| compound | space group | case | experimental value | functional | remark | surface energy [J/m²] |
|---|---|---|---|---|---|---|
| Hf2CoAu | P21/m | (010) surface, 8.3 Å film | - | r2SCAN | - | 2.1 |
| Cu3Sn | Pm-3m | (111) surface, 8.8 Å film | - | r2SCAN+SOC | - | 0.8 |
| monoclinic AgMgF$_4$ | P2$_1$/c, monoclinic | (001) surface plane, film 8.1 angstroms in thickness | - | PBEsol | - | 0.5 |
| tetragonal Pd$_4$Te | P-42$_1$c, tetragonal | (001) surface plane, film 5.7 angstroms in thickness | - | vdW-DF2 | doubtful: it includes the strain energy of another functional's geometry | 0.6 |
| tetragonal Y$_4$SiGeS$_2$ | I-4m2, tetragonal | (100) surface plane, film 14.1 angstroms in thickness | - | SG4 | doubtful: it includes the strain energy of another functional's geometry | 0.8 |
| tetragonal ZnRh$_3$W$_2$ | P4/mmm, tetragonal | (110) surface plane, film 3.9 angstroms in thickness | - | HSEsol | doubtful: it includes the strain energy of another functional's geometry | 3.0 |
| tetragonal InAu$_2$ | I4/mcm, tetragonal | (101) surface plane, film 11.4 angstroms in thickness | - | r2SCAN | - | 0.8 |
| In4AlN3P2 | R3m | (11-20) surface, 7.3 Å film | - | PBEsol | - | 0.5 |
| orthorhombic Pd$_3$Se | Cmcm, orthorhombic | (100) surface plane, film 3.8 angstroms in thickness | - | PET-OMat-S (machine-learned potential) | - | 1.2 |
| InAl2NP2 | Imm2 | (100) surface, 3.8 Å film | - | LDA | doubtful: it includes the strain energy of another functional's geometry | 0.8 |
| AgPbSeF | P4/nmm | (101) surface, 11.2 Å film | - | MS1 | doubtful: it includes the strain energy of another functional's geometry | 0.4 |
| tetragonal CaSrBa$_2$ | P4mm, tetragonal | (110) surface plane, film 10.1 angstroms in thickness | - | WC | - | 0.6 |
| monoclinic AgLaCaSe$_3$ | P2$_1$/m, monoclinic | (001) surface plane, film 17.9 angstroms in thickness | - | r2SCAN | - | 0.4 |
| monoclinic Ga$_2$In$_3$AsSb$_4$ | Cm, monoclinic | (010) surface plane, film 8.9 angstroms in thickness | - | HSE06 | doubtful: it includes the strain energy of another functional's geometry | 0.5 |
| tetragonal Cu$_4$Au | I4/m, tetragonal | (110) surface plane, film 4.1 angstroms in thickness | Cu0.8Au0.2 (alloy): mean surface energy = 1.16 J/m² (1123 K) | EAM (force field) | - | 1.7 |
| tetragonal BiYBa | I4/mmm, tetragonal | (100) surface plane, film 9.8 angstroms in thickness | - | optB88-vdW | - | 0.9 |
| monoclinic CoZr$_2$S$_4$ | Cm, monoclinic | (010) surface plane, film 3.6 angstroms in thickness | - | PBEsol | - | 0.9 |
| rhombohedral Pd$_2$Se$_3$ | R-3c, rhombohedral | (0001) surface plane, film 10.9 angstroms in thickness | - | r2SCAN+rVV10 | doubtful: it includes the strain energy of another functional's geometry | 0.3 |
| orthorhombic CoAgF$_4$ | Cmmm, orthorhombic | (010) surface plane, film 14.5 angstroms in thickness | - | MACE-MPA-0 (machine-learned potential) | not the ground state | 0.1 |
| tetragonal AuCsC$_2$ | P4/mmm, tetragonal | (110) surface plane, film 13.4 angstroms in thickness | - | PBEsol | - | 0.1 |
| trigonal Hg$_2$K$_2$AsSb | P3m1, trigonal | (11-20) surface plane, film 9.3 angstroms in thickness | - | r2SCAN+D4 | - | 0.4 |
| ScPtNiGa | P63mc | (10-10) surface, 3.6 Å film | - | r2SCAN+rVV10 | doubtful: it includes the strain energy of another functional's geometry | 2.3 |
| monoclinic Al$_2$Sr$_3$Ge$_4$ | C2/m, monoclinic | (110) surface plane, film 15.8 angstroms in thickness | - | MACE-MPA-0+D3(BJ) (machine-learned potential) | - | 0.9 |
| cubic cesium zirconium chloride | Fm-3m, cubic | (111) surface plane, film 12.0 angstroms in thickness | - | HSE06 | - | 0.1 |